First-principles data

compound  space group  method  remark  result
monoclinic RuCo<sub>3</sub>Ni<sub>2</sub>Si<sub>4</sub>  P2/m  r²SCAN  -  ρ<sub>calc</sub> 7.078 g/cm³; mean NN distance 2.311 Å; a-axis length 4.988 Å; unit-cell parameter b 3.689 Å; lattice constant c 6.473 Å; cell angle beta (conventional cell) 90.54 degrees
Ti3VO6  R3  r²SCAN  -  ρ<sub>calc</sub> 4.655 g/cm³; mean NN distance 1.984 Å; a-axis length 5.073 Å; lattice constant c 13.95 Å; average nearest-neighbor distance around V (CN = 6) 2.076 Å; average nearest-neighbor distance around Ti (CN = 6) 2.029 Å
Mn2PtNi6  C2/m  GGA-PBEsol  -  ρ<sub>calc</sub> 10.69 g/cm³; mean NN distance 2.457 Å; a-axis length 7.996 Å; unit-cell parameter b 3.569 Å; lattice constant c 7.554 Å; cell angle beta (conventional cell) 108.7 degrees
tetragonal Zn<sub>2</sub>GeSe<sub>4</sub>  I-42d  HSE06  -  ρ<sub>calc</sub> 5.115 g/cm³; mean NN distance 2.397 Å; a-axis length 8.833 Å; lattice constant c 8.642 Å; average nearest-neighbor distance around Ge (CN = 4) 2.372 Å
CsKC2N10O4  P1  HSE06  -  ρ<sub>calc</sub> 2.241 g/cm³; mean NN distance 1.475 Å; a-axis length 5.412 Å; unit-cell parameter b 6.492 Å; lattice constant c 9.157 Å; average nearest-neighbor distance around K (CN = 8) 3.074 Å
CaSnCd2O4  Pmm2  HSE06  -  ρ<sub>calc</sub> 5.115 g/cm³; mean NN distance 2.182 Å; a-axis length 3.817 Å; unit-cell parameter b 7.400 Å; lattice constant c 5.144 Å; average nearest-neighbor distance around Cd (CN = 4) 2.211 Å
rhombohedral Pt<sub>3</sub>PdNb<sub>6</sub>Ta<sub>6</sub>  R3  r²SCAN  -  ρ<sub>calc</sub> 14.03 g/cm³; mean NN distance 2.650 Å; a-axis length 7.307 Å; lattice constant c 17.93 Å; average nearest-neighbor distance around Pt (CN = 12) 2.889 Å; average nearest-neighbor distance around Pd (CN = 12) 2.897 Å
monoclinic SnTiHf<sub>2</sub>Te<sub>5</sub>S<sub>3</sub>  Pm  r²SCAN+D3(BJ)  -  ρ<sub>calc</sub> 6.301 g/cm³; mean NN distance 2.637 Å; a-axis length 9.044 Å; unit-cell parameter b 3.769 Å; lattice constant c 9.725 Å; cell angle beta (conventional cell) 90.04 degrees
orthorhombic CaSr<sub>2</sub>BaS<sub>4</sub>  Cmmm  HSE06  -  ρ<sub>calc</sub> 3.609 g/cm³; mean NN distance 2.973 Å; a-axis length 8.563 Å; unit-cell parameter b 12.10 Å; lattice constant c 4.272 Å; average nearest-neighbor distance around Sr (CN = 6) 3.027 Å
monoclinic In<sub>3</sub>ScLi<sub>4</sub>Te<sub>8</sub>  C2/m  HSE06  -  ρ<sub>calc</sub> 5.582 g/cm³; mean NN distance 2.921 Å; a-axis length 13.78 Å; unit-cell parameter b 8.484 Å; lattice constant c 9.957 Å; cell angle beta (conventional cell) 132.7 degrees
Ca₂CoCuO₄  Cmmm, No. 65  r²SCAN  doubtful  ρ<sub>calc</sub> 4.654 g/cm³; mean NN distance 2.059 Å; a-axis length 6.421 Å; unit-cell parameter b 9.434 Å; lattice constant c 3.141 Å; average nearest-neighbor distance around Cu (CN = 2) 2.056 Å
Cs₃TaS₂Se₂  Fmm2, No. 42  r²SCAN  -  ρ<sub>calc</sub> 4.206 g/cm³; mean NN distance 2.765 Å; a-axis length 10.72 Å; unit-cell parameter b 13.36 Å; lattice constant c 8.840 Å; average nearest-neighbor distance around Cs (CN = 6) 3.653 Å
tetragonal AlSc<sub>3</sub>As<sub>4</sub>S<sub>16</sub>  I-4  HSE06  -  ρ<sub>calc</sub> 2.516 g/cm³; mean NN distance 2.211 Å; a-axis length 8.505 Å; lattice constant c 17.79 Å; average nearest-neighbor distance around Sc (CN = 4) 2.476 Å; average nearest-neighbor distance around Al (CN = 4) 2.272 Å
Mn2Co4ZnIn  P4/mmm  GGA-PBEsol  -  ρ<sub>calc</sub> 9.188 g/cm³; mean NN distance 2.462 Å; average nearest-neighbor distance around Zn (CN = 8) 2.433 Å; average nearest-neighbor distance around In (CN = 8) 2.549 Å
monoclinic Bi<sub>2</sub>Ca<sub>2</sub>TeSe<sub>3</sub>Br<sub>2</sub>  Cm  r²SCAN  -  ρ<sub>calc</sub> 5.234 g/cm³; mean NN distance 2.824 Å; a-axis length 14.06 Å; unit-cell parameter b 4.215 Å; lattice constant c 10.97 Å; cell angle beta (conventional cell) 93.48 degrees
hexagonal Al<sub>3</sub>NiLa<sub>3</sub>Ge<sub>2</sub>  P-62m  r²SCAN  -  ρ<sub>calc</sub> 5.816 g/cm³; mean NN distance 2.825 Å; a-axis length 7.277 Å; lattice constant c 4.367 Å; average nearest-neighbor distance around La (CN = 11) 3.255 Å
orthorhombic WMoNb<sub>6</sub>  Cmmm  r²SCAN  -  ρ<sub>calc</sub> 10.04 g/cm³; mean NN distance 2.817 Å; average nearest-neighbor distance around Mo (CN = 8) 2.820 Å; average nearest-neighbor distance around W (CN = 8) 2.825 Å
monoclinic PtHf<sub>2</sub>S<sub>2</sub>Te<sub>2</sub>Se<sub>2</sub>  Cm  r²SCAN+D3(BJ)  -  ρ<sub>calc</sub> 7.454 g/cm³; mean NN distance 2.570 Å; a-axis length 14.28 Å; unit-cell parameter b 3.723 Å; lattice constant c 9.254 Å; cell angle beta (conventional cell) 111.2 degrees
tetragonal Pd<sub>4</sub>Mo<sub>4</sub>WV<sub>7</sub>  I4mm  r²SCAN  -  ρ<sub>calc</sub> 9.711 g/cm³; mean NN distance 2.614 Å; a-axis length 4.348 Å; lattice constant c 24.42 Å; average nearest-neighbor distance around V (CN = 14) 2.824 Å; average nearest-neighbor distance around W (CN = 14) 2.840 Å
Y4CoIrPd  P2/m  r²SCAN  -  ρ<sub>calc</sub> 7.594 g/cm³; mean NN distance 2.904 Å; a-axis length 8.307 Å; unit-cell parameter b 4.795 Å; lattice constant c 8.307 Å; cell angle beta (conventional cell) 109.5 degrees
orthorhombic Ni<sub>3</sub>CuAu<sub>5</sub>  Fmm2  GGA-PBEsol  -  ρ<sub>calc</sub> 15.90 g/cm³; mean NN distance 2.626 Å; a-axis length 3.596 Å; unit-cell parameter b 11.93 Å; lattice constant c 11.93 Å; average nearest-neighbor distance around Cu (CN = 12) 2.719 Å
monoclinic Sn<sub>6</sub>Si<sub>3</sub>Ge  Cm  r²SCAN  -  ρ<sub>calc</sub> 5.031 g/cm³; mean NN distance 2.572 Å; a-axis length 22.63 Å; unit-cell parameter b 4.322 Å; lattice constant c 6.088 Å; cell angle beta (conventional cell) 105.5 degrees
orthorhombic Ca<sub>4</sub>TeSF<sub>4</sub>  Cmmm  r²SCAN  -  ρ<sub>calc</sub> 3.616 g/cm³; mean NN distance 2.509 Å; a-axis length 5.429 Å; unit-cell parameter b 12.32 Å; lattice constant c 5.436 Å; average nearest-neighbor distance around Te (CN = 20) 3.517 Å
orthorhombic Ni<sub>3</sub>Cu<sub>3</sub>Sb<sub>2</sub>  Fmmm  r²SCAN  -  ρ<sub>calc</sub> 9.468 g/cm³; mean NN distance 2.622 Å; a-axis length 7.287 Å; unit-cell parameter b 7.545 Å; lattice constant c 7.786 Å; average nearest-neighbor distance around Ni (CN = 12) 2.666 Å